Simulation summary

sulvanite-type copper niobium selenide by optB88-vdW → volume 22.9 Å³/atom
ScAu₂ (I4/mmm, no. 139) by LDA → lattice constant a 3.477 Å, lattice constant c 8.598 Å; vs measured: a = 3.508, c = 8.725 Å (MoSi2 type)